Simulation summary

According to the study of doping limits (r²SCAN, against HSE06's band edges), MgZn2O3 [Cmc21] has a p-type doping limit above the valence-band top of 0.14 eV and a n-type doping limit below the conduction-band bottom of -1.27 eV.

At the the study of doping limits (r²SCAN+rVV10, against HSE06's band edges) level, Zn5SeS4 [I-4] shows a p-type doping limit above the valence-band top of -0.31 eV and a n-type doping limit below the conduction-band bottom of 0.16 eV.

At the the study of doping limits (r²SCAN+rVV10, against HSE06's band edges) level, CaIn2Se4 [R-3m] shows a p-type doping limit above the valence-band top of 0.96 eV and a n-type doping limit below the conduction-band bottom of -1.11 eV.

At the the study of doping limits (r²SCAN+rVV10, against HSE06's band edges) level, BaMg2Sb2 [P-3m1] shows a p-type doping limit above the valence-band top of -0.14 eV, a n-type doping limit below the conduction-band bottom of -0.55 eV and a lower doping limit of -0.55 eV.

At the the study of doping limits (r²SCAN, against HSE06's band edges) level, Cu2GeTeS2 [Cc] shows a p-type doping limit above the valence-band top of -0.48 eV and a n-type doping limit below the conduction-band bottom of 0.43 eV.

According to the study of doping limits (r²SCAN+rVV10, against HSE06's band edges), Ge2SiSe6 [I-42d] has a p-type doping limit above the valence-band top of -0.24 eV, a n-type doping limit below the conduction-band bottom of 0.21 eV and a higher doping limit of 0.21 eV.

According to the study of doping limits (r²SCAN+rVV10, against HSE06's band edges), CuCd2GaTe4 [I-4] has a p-type doping limit above the valence-band top of 0.08 eV and a n-type doping limit below the conduction-band bottom of 0.50 eV.

At the the study of doping limits (r²SCAN, against HSE06's band edges) level, zirconium nitride fluoride [Pmmn] shows a p-type doping limit above the valence-band top of 1.39 eV.

According to the study of doping limits (r²SCAN, against HSE06's band edges), Ti9GeO20 [C2/m] has a p-type doping limit above the valence-band top of 1.31 eV.

According to the study of doping limits (r²SCAN, against HSE06's band edges), Ba3Lu4O9 [R3] has a p-type doping limit above the valence-band top of 0.72 eV.

According to the study of doping limits (r²SCAN, against HSE06's band edges), rutile (titanium dioxide) has a p-type doping limit above the valence-band top of 1.24 eV and a n-type doping limit below the conduction-band bottom of -0.35 eV.

According to the study of doping limits (r²SCAN, against HSE06's band edges), calcium metavanadate [C2/m] has a p-type doping limit above the valence-band top of 1.95 eV, a n-type doping limit below the conduction-band bottom of 0.71 eV and a lower doping limit of 0.71 eV.